{"compound": "4H-SiC", "space_group": "P63mc", "system": "O on C's site next to O on C's site, 4H polytype, charge 0, C1 symmetry, atom: the defect's O with the shorter distance to its nearest Si, with 2 Si as neighbours", "method": "r²SCAN", "Si-O-Si angle [°]": 127}
{"compound": "beta-Si3N4", "space_group": "P63/m", "system": "O on N's site next to O on N's site, charge 0, C1 symmetry, atom: the defect's O with the shorter distance to its nearest Si, with 2 Si as neighbours", "method": "r²SCAN", "remark": "the structure may be metastable in r2SCAN", "Si-O-Si angle [°]": 148}
{"compound": "diamond cubic Si", "space_group": "Fd-3m", "system": "Se on Si's site next to interstitial O, charge +1, Cs symmetry, atom: the defect's O, with 2 Si as neighbours", "method": "r²SCAN", "Si-O-Si angle [°]": 154}